crystal, case, functional, remark, "core-level C 1s binding energy (from the vacuum level of the adsorbate-free surface, calibrated to one measured line) [eV]"
OH-terminated α-cristobalite SiO₂(101) bearing 4.9 single Si–OH groups per square nanometer, "C atom (in C8H12HfNO2; bonded to H and 2 O) of the adsorbed product of the step O-Hf(C5H5)(NMe2)2* + HCOOH → O-Hf(C5H5)(NMe2)(O2CH)* + HNMe2 (earlier: HfCp(NMe2)3 binds at O-H and loses NMe2 as HNMe2), at a coverage of 0.61/nm²", PBEsol ΔSCF on r2SCAN+rVV10 geometries, "its lab check passed, but had no case like this; the product may have lower forms; less sure, as electrons probably drifted into a level that the hole pulls down", 294.05